According to DFT (PBEsol), Rh substituting for Co in MgCoGe (space group P4/nmm) (1 in 8) has a mean density of states in a window of roughly ±0.4 eV centred on E_F of 0.585 states/eV per atom.

At the DFT (PBEsol) level, a Bi(Ta) center in Cu3Au-type Ir3Ta (1 in 8) shows a mean density of states in a window of roughly ±0.4 eV centred on E_F of 0.454 states/eV per atom.

At the r2SCAN+SOC level, SnAg2GeTe4 (space group Fmm2) shows a mean density of states in a window of roughly ±0.4 eV centred on E_F of 0.157 states/eV per atom.

According to TM, Cu3FeZr4 (space group P4/mmm) has a mean density of states in a window of roughly ±0.4 eV centred on E_F of 0.998 states/eV per atom, a spin polarization ratio near the Fermi energy of -0.99 % and a maximum spin magnetic moment on a single atom of 1.225 μB.

At the r2SCAN meta-GGA level, TcCs2FCl5 (space group I4mm) (remark: doubtful: the average over energy may be far from the value at the Fermi level itself, and can even change the other way) shows a mean density of states in a window of roughly ±0.4 eV centred on E_F of 0.900 states/eV per atom.

At the DFT-LDA level, Ga3Co4Mg (space group R-3m) shows a mean density of states in a window of roughly ±0.4 eV centred on E_F of 0.550 states/eV per atom.

According to rev-vdW-DF2, a Ti(Sc) center (next to 12 Al, 3 La and 1 Sc) in Al8Sc3La (space group Cm) (1 in 9) has a mean density of states in a window of roughly ±0.4 eV centred on E_F of 0.594 states/eV per atom.

According to HSE06 hybrid DFT, Nb2CSb (space group R-3m) has a mean density of states in a window of roughly ±0.4 eV centred on E_F of 0.524 states/eV per atom.

At the HISS level, Cr3Nb2Ta2 (space group P3m1) shows a mean density of states in a window of roughly ±0.4 eV centred on E_F of 0.550 states/eV per atom and an energy relative to the composition-weighted average of Ta4Cr3 and Nb4Cr3 in their P6/mmm forms of 0.596 meV per atom.

At the HSE06 hybrid DFT level, a neutral Pt-on-Ga antisite in CaPtGa (space group P-6m2) (36-atom cell) shows a mean density of states in a window of roughly ±0.4 eV centred on E_F of 0.434 states/eV per atom.

At the HSEsol level, a Vac(Al)^{×} center (site 2 of 3) in Al3Cu3Ti2 (space group Pmmm) (32-atom cell) shows a mean density of states in a window of roughly ±0.4 eV centred on E_F of 0.538 states/eV per atom.

According to DFT (PBEsol), a Pt(Rh) center in SnRhZr6 (space group Pm-3) (1 in 4) has a mean density of states in a window of roughly ±0.4 eV centred on E_F of 1.061 states/eV per atom.